Calculated properties

## uncovered (111) face of copper, C atom (bonded to 2 H and 2 C; one of 2 alike) of intact adsorbed trimethyl(pyrrolidino)silane, θ = 0.67 nm⁻²
r2SCAN on r2SCAN+rVV10 geometries results
Q_Bader of C (ground state): -0.03 e
C Bader charge (core-hole state, incl. hole charge): -1.08 e
adsorbate Bader electron gain in the core-hole state (overstates charge transfer): 0.33

## (2×2) phase of fcc-site O on Ir(111) at 1/4 ML coverage, C atom (bonded to 3 H and C) of intact adsorbed EtCOOH, θ = 0.98 nm⁻²
r2SCAN on r2SCAN+rVV10 geometries results
remark: at best metastable, as a reacted form is lower
Q_Bader of C (ground state): -0.03 e

## 4H-silicon carbide (P63mc), chlorine incorporated on the carbon sublattice next to arsenic incorporated on the silicon sublattice, 4H polytype, charge +2, on the Si site with 4 C at 1.89 to 1.90 Å and the C site with 4 Si at 1.89 Å, atom: C with 3 Si at 1.88 to 1.91 Å and 1 As at 1.91 Å, 1.9 Å from the defect
r2SCAN meta-GGA results
QTAIM atomic charge of C in the ground state: -2.24 e
change in C Bader charge relative to the perfect crystal: 0.49 e

## OSiMe3- and OH-terminated amorphous SiO2 (2.1 and 2.1 per nm², respectively), C atom (in C6H10; bonded to 3 H and C; one of 2 alike) of reacted 3-hexyne (turned into C7H13 (with CH3 from the slab, on Si)), θ = 0.69 nm⁻²
r2SCAN on r2SCAN+rVV10 geometries results
remark: one small patch, and a learned potential made the glass; the surface is metastable, as it has a lower form; other products may be lower
Q_Bader of C (ground state): 0.11 e
C Bader charge (core-hole state, incl. hole charge): -1.07 e
adsorbate Bader electron gain in the core-hole state (overstates charge transfer): 0.16
spread of the C 1s initial-state shifts across like atoms (highest minus lowest): 0.06 eV

## clean (1-102) face of Al2O3 in the alpha phase, C atom (in C2H3O2; bonded to 3 H and C) of reacted acetic acid (split into C2H3O2 (on Al) and H (on O)), θ = 0.82 nm⁻²
r2SCAN on r2SCAN+rVV10 geometries results
remark: other products may be lower
Q_Bader of C (ground state): -0.04 e
C Bader charge (core-hole state, incl. hole charge): -1.09 e
adsorbate Bader electron gain in the core-hole state (overstates charge transfer): 0.10